Computed values

When the Zn-Ca pair (Zn_{Ga}–Ca_{Ga}) in wurtzite GaN (charge -1, spin 1/2, about Cs symmetry, nucleus: Ga with 4 N at 1.92 to 1.94 Å, 1.92 Å from the atom with the most spin, mean of 2 alike) is calculated with DD-PBE0 on HSE06 geometries (remark: the isotropic part lacks core polarization), the isotropic ⁶⁹Ga hyperfine coupling a is -91.6 MHz and the axial ⁶⁹Ga hyperfine coupling b (A∥ = a + 2b) is 1.20 MHz.

We ran r2SCAN meta-GGA on O on C's site at the C core of the 30° Shockley partial in SiC in F-43m (Burgers vector 1/6⟨112⟩, line along ⟨110⟩, glide plane (111), core structure: glide set, with its core atoms paired along the line, one defect per 12.3 Å of line) (remark: this method missed its lab check in Si) and found that its binding energy to the dislocation (positive if they attract, Fermi level 0.49 eV above the valence band) is 2.58 eV and its binding energy to the dislocation (positive if they attract, Fermi level 1.72 eV above the valence band) is 4.22 eV.

We ran HSE06 band edges on the r2SCAN+rVV10 line-up on a wurtzite-type Al0.67Sc0.33N(0001) capacitor with Ti-terminated TiN(111) electrodes at zero bias (8 cation planes thick, ordered alloy with zigzag chains of the rarer cation, rock-salt TiN strained to fit the film, single domain, with In in place of all the outermost cations at its top interface, polarized toward the top interface) (remark: this method missed its lab check; the electrode is strained by up to 5.6%; an interface reacted) and found that its electron barrier (interface that the polarization points away from) is 0.83 eV, its electron barrier (interface that the polarization points toward) is 1.50 eV, its hole barrier (interface that the polarization points away from) is 3.31 eV and its hole barrier (interface that the polarization points toward) is 2.63 eV.

We ran DD-PBE0 on HSE06 geometries on the vacancy-N pair (V_{La}–N_{O}) in hexagonal La2O3 in P-3m1 (charge -3, spin 1/2, on the O site with 6 La at a mean 2.73 Å, about C1 symmetry, nucleus: La with 6 O at 2.28 to 2.84 Å and 1 N at 2.73 Å, 2.73 Å from the atom with the most spin, mean of 2 alike) (remark: the isotropic part lacks core polarization) and found that its isotropic ¹³⁹La hyperfine coupling a is -15.5 MHz and its axial ¹³⁹La hyperfine coupling b (A∥ = a + 2b) is 3.10 MHz.

When a Zn atom (bonded to 4 O; 3.68 Å from the defect) at interstitial H (charge -1; as H on metal; nearest metals Zn at 1.6 Å, Zn at 1.7 Å, Zn at 2.5 Å, Zn at 3.0 Å and Ga at 3.0 Å) in amorphous gallium zinc oxide with an atomic Ga:Zn ratio of 1:5 is calculated with r2SCAN meta-GGA (remark: such values missed their lab check; a learned potential made the glass; usually not the lowest form at this charge; includes a lasting rearrangement of the glass), the quadrupole coupling C_Q of ⁶⁷Zn is -34.2 MHz and the field-gradient asymmetry η is 0.40.

We ran PBEsol on r2SCAN geometries on C-site Ir in WC in P-6m2 (remark: not checked against measurements) and found that its solution energy (against bulk Ir and diamond) is 8.18 eV.

When a wurtzite-structured ZnO(0001) thin film with molybdenum-terminated MoN(0001) top and bottom electrodes shorted together (8 cation planes thick, NiAs-type MoN strained to fit the film, single domain) is calculated with PBEsol on r2SCAN+rVV10 geometries (remark: the same calculation in r2SCAN+rVV10 missed its lab check; an interface reacted; a band edge is near the Fermi level in r2SCAN+rVV10, so carriers may spill into the film; includes any change in the interface's bonding), the change in the electron barrier on polarization switching (pointing away from the electrode minus toward it) is 0.26 eV.

When the reaction SiH3CH3(g) + H* → SiH2CH3* + H2(g) (exchange with a surface group; the two bonds swap partners) at a surface Si atom on (111) face of silicon capped with hydrogen atoms (periodic surface cell, 1.15 nm²) is calculated with r2SCAN+rVV10, the zero-point correction to the activation barrier (from the adsorbed state) is -0.06 eV, the zero-point correction to the transition-state energy (relative to the separated reactants) is -0.04 eV, the zero-point correction to the adsorption energy before reaction is 0.02 eV and the zero-point correction to the reaction energy (from the separated reactants to the separated products) is -0.11 eV.